We ran r²SCAN on K3Y2ScS6 (space group C2/m) and found that its shear modulus is 32 GPa and its Young's modulus is 78 GPa.